Q: What does r2SCAN give for a Ni-on-Co substitution (next to 4 Al, 4 Co and 4 Ta) in tetragonal TaNbCo₃Al₃ (space group P4mm) (substitution level 1/12)?
A: The cell length a is 3.859 Å, the lattice parameter c is 7.559 Å, the average bond length at the dopant site (12 nearest neighbors) is 2.682 Å and the relative change in volume per atom is -0.016 %.

Task: estimate the r2SCAN result for a Pt-on-Te substitution (site 3 of 5) in rhombohedral Ga₇Te₁₀ (space group R32) (substitution level 1/20).
Answer: cell length a 14.71 Å, lattice parameter c 17.95 Å, average bond length at the dopant site (2 nearest neighbors) 2.374 Å and relative change in volume per atom 0.501 %

Q: What does r2SCAN give for Ge substituting for In (site 1 of 2) in Pd12In3Sn (space group P4/mmm) (1 in 6)?
A: The cell length a is 3.999 Å, the lattice parameter c is 15.86 Å, the average bond length at the dopant site (12 nearest neighbors) is 2.775 Å and the relative change in volume per atom is -0.928 %.

Task: estimate the PBEsol result for a N-on-O substitution in monoclinic Rb₂PuO₂Cl₄ (space group C2/m) (doped with 25% nitrogen).
Answer: cell length a 11.38 Å, unit cell dimension b 7.384 Å, lattice parameter c 5.608 Å, mean separation between the doped site and its nearest neighbour (NN) 1.710 Å and relative change in volume per atom -1.527 %

Q: What does r2SCAN give for S substituting for O in a sheet of NiO2 (1 in 24)?
A: The cell length a is 2.789 Å, the thickness excluding van der Waals radii is 2.450 Å, the average bond length at the dopant site (3 nearest neighbors) is 2.178 Å and the relative change in area per atom is 1.139 %.

Task: estimate the HSE06 result for rhombohedral Cd₆HgSe₇ (space group R3m).
Answer: cell length a 4.349 Å and lattice parameter c 74.51 Å

Q: What does r2SCAN give for La3NiCu3 (space group P-1)?
A: The cell length a is 4.011 Å, the unit cell dimension b is 5.729 Å and the lattice parameter c is 14.92 Å.

Q: What does r2SCAN give for a Sn-on-P substitution in rhombohedral Li₂SrAg₂P₂ (space group R3̄m) (substitution level 1/8)?
A: The cell length a is 4.396 Å, the lattice parameter c is 23.97 Å, the average bond length at the dopant site (10 nearest neighbors) is 2.946 Å and the relative change in volume per atom is 3.186 %.